DFT results

Compound & Symmetry & Functional & Result \\
\hline
monoclinic PaIn$_2$RbBr$_8$ & P2/m, No. 10 & r2SCAN+rVV10 & hole mass 17° off the ab-plane normal 2.4 mₑ; hole effective mass along [010] 2.9 mₑ; hole effective mass m$_h$* at 17° from [100] 9.9 mₑ \\
orthorhombic AuNaKSb & Amm2, No. 38 & r2SCAN+rVV10 & effective mass of holes in the a direction 0.77 mₑ; hole effective mass along [010] 0.92 mₑ; m$_h$* (∥ c) 1.4 mₑ \\
monoclinic MoO$_2$(NO$_3$)$_2$ (dioxomolybdenum(VI) nitrate) & P2$_1$/c, No. 14 & r2SCAN+rVV10 & hole effective mass along [010] 1.8 mₑ; m$_h$* (∥ c) 24 mₑ \\
triclinic C$_{20}$H$_{14}$I$_2$N$_4$O$_2$ & P$\bar{1}$, No. 2 & r2SCAN+rVV10 & m*$_h$ (19° off [1$\bar{1}$0]) 0.83 mₑ; m*$_h$ (7° off [110]) 6.8 mₑ \\
Cu2HgI4 & P-42m & r2SCAN+rVV10 & in-plane (ab) hole effective mass 1.1 mₑ; m$_h$* (∥ c) 1.4 mₑ \\
SrAgP3O9 & P-1 & r2SCAN & m*$_h$ (7° off [01$\bar{1}$]) 7.0 mₑ; m*$_h$ (10° off [011]) 10 mₑ; hole effective mass m$_h$* at 5° from [100] 27 mₑ \\
trigonal Mn$_2$CaAs$_2$ & P$\bar{3}$m1, No. 164 & r2SCAN & in-plane (ab) hole effective mass 0.34 mₑ; m$_h$* (∥ c) 1.4 mₑ \\
monoclinic Zr$_2$Ba$_5$N$_6$ & C2/c, No. 15 & r2SCAN & hole mass 2° off the bc-plane normal 5.1 mₑ; hole effective mass along [010] 7.1 mₑ; valence-band hole effective mass at an angle of 2° to c 20 mₑ \\
monoclinic TiRb$_3$Se$_3$ & C2/m, No. 12 & r2SCAN+rVV10 & hole mass 5° off the ab-plane normal 13 mₑ; hole effective mass m$_h$* at 5° from [100] 42 mₑ \\
rhombohedral W$_3$CeK$_2$O$_{12}$ & R$\bar{3}$m, No. 166 & r2SCAN & in-plane (ab) hole effective mass 4.2 mₑ; m$_h$* (∥ c) 1.5 mₑ \\
monoclinic Mn$_4$HgCl$_8$ & C2/m, No. 12 & r2SCAN+U & hole effective mass along [010] 0.47 mₑ \\
Sc2PaMoO8 & Cmmm & r2SCAN & m$_h$* (∥ c) 5.4 mₑ; hole effective mass along [010] 5.5 mₑ \\